Calculated properties

Q: What does HSE06 ΔSCF on r2SCAN+rVV10 geometries give for a surface Zr atom (bonded to 6 O, and to O of the adsorbate; 1.5 Å below the adsorbate-free surface's top heavy atom) beside the adsorbed product of the step (O)2Zr(C5H5)(NMe2)* + H2O → (O)2Zr(C5H5)(OH)* + HNMe2 (earlier: ZrCp(NMe2)3 binds at O-H and loses NMe2 as HNMe2, then the grafted group loses NMe2 as HNMe2 to another O-H) on hydroxylated m-ZrO2(-111) slab with 4.5 bridge-bonded OH per nm² of surface (coverage 0.75 per nm²) (remark: its lab check passed, but had no case like this; its calibration, in a metal, may not carry over; the product may have lower forms; less sure for a transition metal in a compound)?
A: The zirconium 3d5/2 ionisation energy referred to the adsorbate-free surface's vacuum level after calibration against a single measured line is 186.18 eV.